{"formula": "C18H17BrO2S", "sg": "P-1", "xc": "r2SCAN+rVV10", "avg. Bader vol. (C) [Å3]": 10.2, "avg. Bader vol. (H) [Å3]": 6.6, "avg. Bader vol. (O) [Å3]": 15.7, "avg. Bader vol. (S) [Å3]": 16.2, "avg. Bader vol. (Br) [Å3]": 34.6}
{"formula": "VInHgCl6", "sg": "C2", "xc": "r2SCAN+U+rVV10", "absolute local spin moment on V including SOC [μ_B]": 1.76}
{"formula": "Ga2RhBa2", "sg": "C2/m", "xc": "r²SCAN", "real part of the dielectric function at 633 nm": -3.9, "ε2 at 633 nm": 15}
{"formula": "ThGeSe", "sg": "I4/mmm", "xc": "r²SCAN", "Ge quadrupolar coupling constant CQ (absolute value) [MHz]": 98.9, "highest nuclear quadrupole resonance frequency of germanium [MHz]": 16.0, "zz component of the Se electric-field-gradient tensor in its principal axis system [×10²¹ V/m²]": -4.15, "asymmetry parameter of the electric field gradient at Se": 0.00}
{"formula": "half-Heusler IrTiSb", "sg": "F-43m", "xc": "r²SCAN", "compression modulus [GPa]": 172}
{"formula": "Mn6W6C", "sg": "Fd-3m", "xc": "r²SCAN", "plasma frequency [eV]": 1.71, "RMS Fermi velocity [×10⁵ m/s]": 1.54, "figure of merit ρ0λ [×10⁻¹⁶ Ω m²]": 28.4}
{"formula": "BaFe2Se4O12", "sg": "P2/c", "xc": "r2SCAN+U shifted to the HSE06 gap", "lowest photon energy with direct absorption coefficient α_dir ≥ 1 μm⁻¹ [eV]": 3.60, "calculated energy difference ΔE (absorption onset minus band gap) [eV]": 0.09, "lowest photon energy with direct absorption coefficient α_dir ≥ 10 μm⁻¹ [eV]": 3.89, "direct contribution to the absorption coefficient at 589 nm [per μm]": 0.00, "theoretical maximum power conversion efficiency of a 0.5 μm thick solar cell from direct absorption [%]": 0.9}
{"formula": "InAuGeSe3", "sg": "Cmcm", "xc": "r²SCAN", "electron effective mass along a [m_e]": 0.17, "me* along c [m_e]": 0.44, "me* along b [m_e]": 0.49}
{"formula": "Y2Ca3Sb3O14", "sg": "C2/m", "xc": "r²SCAN", "avg. Bader vol. (Ca) [Å3]": 11.7, "avg. Bader vol. (Y) [Å3]": 12.8, "avg. Bader vol. (Sb) [Å3]": 8.8, "avg. Bader vol. (O) [Å3]": 14.3}
{"formula": "Ca4AsS2Cl", "sg": "I4/mmm", "xc": "r2SCAN with spin–orbit coupling", "spin-orbit-induced spin splitting in the valence band [meV]": 0.00, "spin-splitting parameter α of the valence band [eV Å]": 0.00, "energy separation of the spin-split conduction bands [meV]": 0.00, "spin-splitting coefficient α for conduction electrons [eV Å]": 0.00}
{"formula": "LuH3", "sg": "P-3c1", "xc": "r²SCAN", "threshold photon energy ħω_ib for interband absorption [eV]": 1.94, "solar absorptance of an opaque sample [%]": 75, "fraction of daylight transmitted by a 10-nm-thick film [%]": 68, "hyperbolic spectral bandwidth Δ(ħω) [eV]": 0.00, "mean imaginary part of the interband dielectric function from 800 to 2500 nm": 0.00}
{"formula": "NpMnBr6", "sg": "R-3", "xc": "r2SCAN+U+rVV10 shifted to the HSE06 gap", "calculated energy difference ΔE (absorption onset minus band gap) [eV]": 0.13, "lowest photon energy with direct absorption coefficient α_dir ≥ 10 μm⁻¹ [eV]": 2.75, "direct contribution to the absorption coefficient at 589 nm [per μm]": 0.00, "theoretical maximum power conversion efficiency of a 0.5 μm thick solar cell from direct absorption [%]": 11.0}
{"formula": "AuCuY2Ge2", "sg": "P3m1", "xc": "r²SCAN", "reflectance (λ = 450 nm) [%]": 54, "reflectance (λ = 550 nm) [%]": 61, "reflectance (λ = 633 nm) [%]": 64, "reflectance (λ = 650 nm) [%]": 63}
{"formula": "IrNiLa2", "sg": "P2_1/m", "xc": "r²SCAN", "worst-axis ρ0λ [×10⁻¹⁶ Ω m²]": 24.1}
{"formula": "PaBa2K3Se6", "sg": "C2/m", "xc": "r2SCAN+rVV10", "zz component of the Ba electric-field-gradient tensor in its principal axis system [×10²¹ V/m²]": 5.85, "asymmetry parameter of the electric field gradient at Ba": 0.01, "Ba quadrupolar coupling constant CQ (absolute value) [MHz]": 33.4, "highest nuclear quadrupole resonance frequency of barium [MHz]": 16.7, "zz component of the Pa electric-field-gradient tensor in its principal axis system [×10²¹ V/m²]": -2.65, "asymmetry parameter of the electric field gradient at Pa": 0.11}
{"formula": "Al13La4", "sg": "C2/m", "xc": "r²SCAN", "shear modulus G [GPa]": 37.4, "Young's modulus [GPa]": 94.4, "Poisson's ratio (μ)": 0.26, "density [g/cm3]": 3.98, "B [GPa]": 65.6, "universal elastic anisotropy index": 1.5}
{"formula": "CuPdSr3", "sg": "P2_1/m", "xc": "r²SCAN", "reflectance (λ = 450 nm) [%]": 43, "reflectance (λ = 550 nm) [%]": 50, "reflectance (λ = 633 nm) [%]": 57, "reflectance (λ = 650 nm) [%]": 57}
{"formula": "YSr2Te3", "sg": "C2/m", "xc": "r2SCAN+rVV10", "4d orbital population per Y atom (occupied states)": 2.1, "5s orbital population per Te atom (occupied states)": 1.8, "Te 5s-band center vs. EF (occupied states) [eV]": -12.42, "5p orbital population per Te atom (occupied states)": 5.1, "Te 5p-band center vs. EF (occupied states) [eV]": -4.03}
{"formula": "NaAg(BF4)2", "sg": "R-3", "xc": "r²SCAN", "4d orbital population per Ag atom (occupied states)": 10, "VBM-referenced center of mass of the occupied Ag 4d partial DOS [eV]": -0.24, "2p orbital population per B atom (occupied states)": 0.8, "VBM-referenced center of mass of the occupied B 2p partial DOS [eV]": -6.17, "2p orbital population per F atom (occupied states)": 5.6, "VBM-referenced center of mass of the occupied F 2p partial DOS [eV]": -3.97}
{"formula": "ZrMn2Al5", "sg": "I4/mmm", "xc": "r²SCAN", "magnetic moment [Bohr magnetons per atom]": 0.70}
{"formula": "NpIn2HgBr6", "sg": "R3", "xc": "r2SCAN+rVV10", "effective hole mass parallel to the ab plane [m_e]": 2.0, "hole effective mass along the c axis [m_e]": 0.94}
{"formula": "Ni4ZrHf", "sg": "F-43m", "xc": "r²SCAN", "Hf 5d contribution to N(EF) in states per eV per Hf atom": 0.77, "Zr 4d contribution to N(EF) in states per eV per Zr atom": 0.92, "Ni 3d contribution to N(EF) in states per eV per Ni atom": 0.54}
{"formula": "BiSn4In15", "sg": "P4/mmm", "xc": "r²SCAN", "In 5s contribution to N(EF) in states per eV per In atom": 0.16, "In 5p contribution to N(EF) in states per eV per In atom": 0.26, "Sn 5s contribution to N(EF) in states per eV per Sn atom": 0.083, "Sn 5p contribution to N(EF) in states per eV per Sn atom": 0.52, "Bi 6s contribution to N(EF) in states per eV per Bi atom": 0.048, "Bi 6p contribution to N(EF) in states per eV per Bi atom": 0.52}
{"formula": "GaMn2Hf2", "sg": "P4/mbm", "xc": "r²SCAN", "calculated band-gap energy [eV]": 0.00}
{"formula": "C6H4Cl2N2O2", "sg": "P21/c", "xc": "r2SCAN+rVV10", "2p orbital population per N atom (occupied states)": 2.9, "VBM-referenced center of mass of the occupied N 2p partial DOS [eV]": -6.76, "3p orbital population per Cl atom (occupied states)": 5.0, "VBM-referenced center of mass of the occupied Cl 3p partial DOS [eV]": -3.62}
{"formula": "Rb2CeSnSe4", "sg": "P2/m", "xc": "HSE06", "calculated band-gap energy [eV]": 0.80}
{"formula": "thallium indium sulfide", "sg": "R-3m", "xc": "HSE06", "calculated band-gap energy [eV]": 1.29, "measured": "TlInS2 (C2/c): band gap 2.2 eV (indirect)"}
{"formula": "Al3IrMg2", "sg": "P6_3/mmc", "xc": "r²SCAN", "dNN(Al–Al) [angstrom]": 2.58, "shortest Ir–Al distance [angstrom]": 2.58, "shortest Mg–Al distance [angstrom]": 3.00}
{"formula": "ZnCu2Ni", "sg": "P4/mmm", "xc": "r²SCAN", "absorption cross section per unit volume of a small sphere in water from 400 to 700 nm [μm²/μm³]": 16, "absorption cross section per unit volume of a small sphere in water from 700 to 1350 nm [μm²/μm³]": 4.5}
{"formula": "TlKCs2F6", "sg": "C2/m", "xc": "r2SCAN shifted to the HSE06 gap", "lowest photon energy with direct absorption coefficient α_dir ≥ 1 μm⁻¹ [eV]": 6.38, "calculated energy difference ΔE (absorption onset minus band gap) [eV]": 0.53, "lowest photon energy with direct absorption coefficient α_dir ≥ 10 μm⁻¹ [eV]": 6.80, "direct contribution to the absorption coefficient at 589 nm [per μm]": 0.00, "theoretical maximum power conversion efficiency of a 0.5 μm thick solar cell from direct absorption [%]": 0.0}
{"formula": "Al2Pd3Sc", "sg": "P4/mmm", "xc": "r²SCAN", "C11 [GPa]": 175, "C12 [GPa]": 147, "C13 [GPa]": 114, "C33 [GPa]": 248, "C44 [GPa]": 71.1, "C66 [GPa]": 72.9}
{"formula": "PtMoHf2", "sg": "Fm-3m", "xc": "r²SCAN", "Hf 5d contribution to N(EF) in states per eV per Hf atom": 0.26, "Mo 4d contribution to N(EF) in states per eV per Mo atom": 0.24, "Pt 5d contribution to N(EF) in states per eV per Pt atom": 0.30}